Simulation summary

A neutral Au-on-Al antisite in ZrNiAuAl [P-6m2] (32-atom cell) was studied in DFT-PBEsol, where its density of states within about 0.4 eV of the Fermi energy equals 0.506 states/eV per atom. Within PBEsol+D3(BJ), the orthorhombic LiO2 (001) surface [Pbca, #61] (slab thickness = 7.4 Å) (remark: doubtful: it includes the strain energy of another functional's geometry) is found to have a surface energy per unit area of 0.6 J/m^2. Within DFT-PBEsol, PbSn3Te3Se [Amm2] (remark: doubtful: the cell and its end members may not have kept one structure) is found to have an E_mix (ref. PbSn3Te4 and PbSn3Se4, both Cmmm) of 7.768 meV atom⁻¹. the tetragonal Al5Ir4Ti (110) surface [P4/mmm, #123] (slab thickness = 6.2 Å) was studied in DFT-HSE06, where its workfunction equals 4.8 eV.